DFT results

Task: estimate the SevenNet-0 (machine-learned potential) result for V2Pd3Au3 (space group Fmmm).
Answer: G_VRH 41.94 GPa, polycrystalline Young's modulus (Hill) 115.3 GPa, maximum phonon frequency at Γ (simulation cell) 195.7 1/cm, ν_VRH 0.375, speed of sound (longitudinal, polycrystalline) 3.998 km/s and isotropic aggregate VS 1.790 km/s

Task: estimate the GAM result for LaCuIn3 (100) (space group I4mm, #107) (9.0 Å film).
Answer: calculated bandgap energy 0.00 eV

Task: estimate the r²SCAN+D3(BJ) result for Ti3RhZn2 (110) (space group P4mm, #99) (4.4 Å film).
Answer: workfunction 4.46 eV

Q: What does rev-vdW-DF2 give for ZrIBr2 (space group Cmcm)?
A: The volume per atom is 33.0 Å^3/atom.

Task: estimate the PET-MAD-S 1.6 (machine-learned potential) result for BeZn3S4 (space group P-43m, #215).
Answer: volume per atom 18.2 Å^3/atom

Task: estimate the DD-r²SCANH result for a neutral vacant Cd site (VCd) (site 4 of 4) in Cd4Zn2S5Se (space group P3m1, #156) (36-atom cell) (remark: doubtful: the moment doesn't fit the electron count, so bands are partly filled on this k-mesh).
Answer: calculated largest energy gap near the Fermi level 1.639 eV, calculated occupied-unoccupied gap 0.000 eV, net spin magnetisation per cell 1 Bohr magnetons and maximum site-projected spin moment 0.203 Bohr magnetons

Q: What does HISS give for a neutral Sc vacancy in Sc2InAlN4 (space group P4/mmm) (32-atom cell) (remark: doubtful: the moment doesn't fit the electron count, so bands are partly filled on this k-mesh)?
A: The calculated largest energy gap near the Fermi level is 0.761 eV, the calculated occupied-unoccupied gap is 0.000 eV, the net spin magnetisation per cell is 2.5 Bohr magnetons and the maximum site-projected spin moment is 0.696 Bohr magnetons.

Q: What does r²SCAN+D3(BJ)-ATM give for Mg3RhCu2 (10-10) (space group P-3m1, #164) (11.4 Å film)?
A: The surface energy γ is 1.51 J/m2.